{"formula": "YCo4Sn2Ge4", "sg": "I-42m", "case": "(001) surface, 4.2 Å film", "xc": "HSE06", "work function [eV]": 4.86}
{"formula": "monoclinic B8Co3Fe5", "sg": "Pm", "case": "neutral B monovacancy (site 3 of 8), supercell of 32 atoms", "xc": "HSE06", "density of states within about 0.4 eV of the Fermi energy [states/eV per atom]": 0.248, "spin polarization around the Fermi energy [%]": -4.60, "total magnetic moment per cell [Bohr magnetons]": 27.79, "largest on-site spin moment [Bohr magnetons]": 2.725}
{"formula": "tetragonal CoSiTa4", "sg": "P4/mcc", "case": "(101) surface plane, 3.9-Å-thick slab", "xc": "r2SCAN", "γ_surf [J m-2]": 2.80}
{"formula": "tetragonal Ag6O8SSi", "sg": "I41/amd", "xc": "HISS", "remark": "doubtful", "calculated largest gap near E_F [eV]": 1.728}